transition-state theory on r²SCAN+rVV10 gives the reaction Co(CO)2* + H2 → Co(CO)(H2)* + CO on TiN(111), with a full layer of O in the places of the next N, and H on one O in three, carrying the product of O-H* + CoCp(CO)2 → O-Co(CO)2* + CpH (0.93 nm² slab cell, gas phase at 10 Pa) (remark: not checked against measurements; the precursor's own reaction is doubtful) a log10 of the reverse rate constant in s⁻¹ (250 °C) of 11.5, a Arrhenius activation energy of desorption of the gaseous product (250 °C) of 0.24 eV, a log10 of the prefactor of desorption of the gaseous product in s⁻¹ (250 °C) of 14.3, a log10 of the rate constant of desorption of the gaseous product in s⁻¹ (250 °C) of 12.1 and a log10 of the reaction probability per collision (250 °C) of -15.2.